First-principles data

Compound & Symmetry & System & Theory & Distance between the Li-F neighbours that the load stretches most (at 17.5% shear strain) [Å] & Distance between the Li-F neighbours that the load stretches most (at 21% shear strain) [Å] & Distance between the Li-F neighbours that the load stretches most (at 23.3% shear strain) [Å] & Distance between the Li-F neighbours that the load stretches most (at 24.5% shear strain) [Å] & Distance between the Li-F neighbours that the load stretches most (at 26.2% shear strain) [Å] & Distance between the Li-F neighbours that the load stretches most (at 28% shear strain) [Å] \\
\hline
LiF & Fm$\bar{3}$m, #225 & under (001)[110] shear, all other stress components relaxed & r2SCAN & 2.084 & 2.130 & 2.172 & 2.193 & 2.228 & 2.270 \\